crystal  system  theory  remark  E_seg from atomic layer 9 to atomic layer 3 (negative if favourable) [eV]  segregation energy E(atomic layer 5) − E(atomic layer 9) [eV]  segregation energy E(atomic layer 7) − E(atomic layer 9) [eV]
clean GaAs(001)-c(4×4)β, strained by +3.0% in its plane  neutral In atom on Ga's site, lateral cell area of 1.35 nm²  r2SCAN+rVV10  this method missed its lab check  -0.26  -0.06  -0.06